[HSE06@PBE] wurtzite aluminium phosphide (space group P63mc): calculated VBM–CBM gap = 2.68 eV [observed: AlP (F-43m): band gap 2.45 eV (300 K)]